{"compound": "zb-AlN:Zn,Ti with Zn on 4.17% and Ti on 4.17% of cation sites", "system": "σ = 0, single SQS configuration, Al₄₄Zn₂Ti₂N₄₈", "method": "PBEsol", "remark": "not checked against measurements", "energy relative to the wurtzite phase [meV per formula unit]": 51.1}
{"compound": "cation-anion co-doped bulk GaN in the graphite-like hexagonal phase (sheets held planar, Be replacing 4.17% of cations and O replacing 4.17% of anions)", "system": "σ = 0, single SQS configuration, Ga₄₆Be₂N₄₆O₂", "method": "HSE06 on r2SCAN+rVV10 geometries", "remark": "not checked against measurements", "energy relative to the wurtzite phase [meV per formula unit]": 465.6}
{"compound": "AlN in the NaCl (B1) structure containing 50% erbium on the metal sites", "system": "σ = 0, single SQS configuration, Al₂₄Er₂₄N₄₈", "method": "LDA", "remark": "the same calculation in r2SCAN+rVV10 missed its lab check", "energy relative to the wurtzite phase [meV per formula unit]": 134.1}
{"compound": "zinc blende Al0.83Sc0.17N with Y on 4.17% of the cation sites", "system": "stress-free, one quasi-random Al38Sc8Y2N48 cell", "method": "r2SCAN+rVV10", "remark": "not checked against measurements", "energy relative to the wurtzite phase [meV per formula unit]": 83.5}
{"compound": "layered hexagonal (held flat) GaN with Mg on 16.7% of the cation sites and Si on 16.7% of the cation sites", "system": "stress-free, one quasi-random Ga32Mg8Si8N48 cell", "method": "LDA", "remark": "not checked against measurements", "energy relative to the wurtzite phase [meV per formula unit]": 404.8}
{"compound": "layered hexagonal (held flat) Al0.67Sc0.33N with Mg on 8.33% of the cation sites and Ti on 8.33% of the cation sites", "system": "stress-free, one quasi-random Al24Sc16Ti4Mg4N48 cell", "method": "PBEsol", "remark": "not checked against measurements", "energy relative to the wurtzite phase [meV per formula unit]": -8.1}
{"compound": "h-BN-like GaN with 8.33% Sb substitution on the cation sublattice, layers constrained to be planar", "system": "σ = 0, single SQS configuration, Ga₄₄Sb₄N₄₈", "method": "r2SCAN+rVV10", "remark": "not checked against measurements", "energy relative to the wurtzite phase [meV per formula unit]": 479.7}
{"compound": "GaN in the NaCl (B1) structure containing 4.17% magnesium and 4.17% hafnium on the metal sites", "system": "σ = 0, single SQS configuration, Ga₄₄Mg₂Hf₂N₄₈", "method": "LDA", "remark": "the same calculation in r2SCAN+rVV10 missed its lab check", "energy relative to the wurtzite phase [meV per formula unit]": 742.7}
{"compound": "zinc blende AlN doped with 16.7% Yb on the cation sites", "system": "σ = 0, single SQS configuration, Al₄₀Yb₈N₄₈", "method": "r2SCAN+rVV10", "remark": "not checked against measurements", "energy relative to the wurtzite phase [meV per formula unit]": 79.3}
{"compound": "vacancy-compensated layered hexagonal Al₀.₇₅Sc₀.₂₅N (buckling fixed at zero, 18.8 cation% Be, 6.25% of N sites vacant)", "system": "σ = 0, single SQS configuration, Al₂₇Sc₁₂Be₉N₄₅", "method": "r2SCAN", "remark": "not checked against measurements", "energy relative to the wurtzite phase [meV per formula unit]": 87.5}
{"compound": "zinc blende Ga₀.₇₅Sc₀.₂₅N doped with 8.33% Lu on the cation sites", "system": "σ = 0, single SQS configuration, Ga₃₂Sc₁₂Lu₄N₄₈", "method": "r2SCAN+rVV10", "remark": "not checked against measurements", "energy relative to the wurtzite phase [meV per formula unit]": 68.4}
{"compound": "rocksalt (RS) Al₀.₆₇Sc₀.₃₃N supercell with substitutional doping of 2.08 Ca per 100 cations and 2.08 O per 100 anions", "system": "σ = 0, single SQS configuration, Al₃₁Sc₁₆CaN₄₇O", "method": "r2SCAN", "remark": "the same calculation in r2SCAN+rVV10 missed its lab check", "energy relative to the wurtzite phase [meV per formula unit]": 157.7}
{"compound": "layered hexagonal (held flat) GaN with compensating vacancies on 4.17% of the cation sites and compensating vacancies on 4.17% of the N sites", "system": "stress-free, Ga46N46 cell", "method": "LDA", "remark": "not checked against measurements", "energy relative to the wurtzite phase [meV per formula unit]": 365.3}
{"compound": "zinc-blende Al₀.₇₅Sc₀.₂₅N doped with 6.25% Ca on the cation sublattice and compensated by 2.08% vacancies on the N sublattice", "system": "σ = 0, single SQS configuration, Al₃₃Sc₁₂Ca₃N₄₇", "method": "r2SCAN+rVV10", "remark": "not checked against measurements", "energy relative to the wurtzite phase [meV per formula unit]": 133.9}
{"compound": "rocksalt-structured Al₀.₇₅Sc₀.₂₅N with substitutional Ti (18.8% of cation sites) and charge-compensating cation vacancies (6.25% of cation sites)", "system": "σ = 0, single SQS configuration, Al₂₄Sc₁₂Ti₉N₄₈", "method": "r2SCAN+rVV10", "remark": "this method missed its lab check", "energy relative to the wurtzite phase [meV per formula unit]": -25.6}
{"compound": "h-BN-like Al₀.₈₃Sc₀.₁₇N with 8.33% Lu substitution on the cation sublattice, layers constrained to be planar", "system": "σ = 0, single SQS configuration, Al₃₆Sc₈Lu₄N₄₈", "method": "PBEsol", "remark": "not checked against measurements", "energy relative to the wurtzite phase [meV per formula unit]": 99.7}
{"compound": "rock salt Al0.67Sc0.33N with In on 8.33% of the cation sites", "system": "stress-free, one quasi-random Al28Sc16In4N48 cell", "method": "HSE06 on r2SCAN+rVV10 geometries", "remark": "the same calculation in r2SCAN+rVV10 missed its lab check", "energy relative to the wurtzite phase [meV per formula unit]": 166.1}
{"compound": "zinc blende Ga₀.₇₅Sc₀.₂₅N doped with 4.17% Y on the cation sites", "system": "σ = 0, single SQS configuration, Ga₃₄Sc₁₂Y₂N₄₈", "method": "LDA", "remark": "not checked against measurements", "energy relative to the wurtzite phase [meV per formula unit]": 59.4}
{"compound": "zinc blende Al₀.₇₅Sc₀.₂₅N doped with 2.08% In on the cation sites", "system": "σ = 0, single SQS configuration, Al₃₅Sc₁₂InN₄₈", "method": "PBEsol", "remark": "not checked against measurements", "energy relative to the wurtzite phase [meV per formula unit]": 92.0}
{"compound": "h-BN-like Al₀.₇₅Sc₀.₂₅N with 12.5% La substitution on the cation sublattice, layers constrained to be planar", "system": "σ = 0, single SQS configuration, Al₃₀Sc₁₂La₆N₄₈", "method": "r2SCAN", "remark": "not checked against measurements", "energy relative to the wurtzite phase [meV per formula unit]": 170.6}
{"compound": "Al₀.₇₅Sc₀.₂₅N in the NaCl (B1) structure containing 8.33% zinc and 8.33% silicon on the metal sites", "system": "σ = 0, single SQS configuration, Al₂₈Sc₁₂Si₄Zn₄N₄₈", "method": "r2SCAN", "remark": "the same calculation in r2SCAN+rVV10 missed its lab check", "energy relative to the wurtzite phase [meV per formula unit]": 296.8}
{"compound": "Ga₀.₇₅Sc₀.₂₅N in the NaCl (B1) structure containing 16.7% indium on the metal sites", "system": "σ = 0, single SQS configuration, Ga₂₈Sc₁₂In₈N₄₈", "method": "LDA", "remark": "the same calculation in r2SCAN+rVV10 missed its lab check", "energy relative to the wurtzite phase [meV per formula unit]": 400.6}
{"compound": "AlN in the NaCl (B1) structure containing 4.17% calcium and 4.17% silicon on the metal sites", "system": "σ = 0, single SQS configuration, Al₄₄Ca₂Si₂N₄₈", "method": "LDA", "remark": "the same calculation in r2SCAN+rVV10 missed its lab check", "energy relative to the wurtzite phase [meV per formula unit]": 236.4}
{"compound": "rocksalt (RS) Al₀.₇₅Sc₀.₂₅N supercell with substitutional doping of 4.17 Zn per 100 cations and 4.17 O per 100 anions", "system": "σ = 0, single SQS configuration, Al₃₄Sc₁₂Zn₂N₄₆O₂", "method": "LDA", "remark": "the same calculation in r2SCAN+rVV10 missed its lab check", "energy relative to the wurtzite phase [meV per formula unit]": 78.2}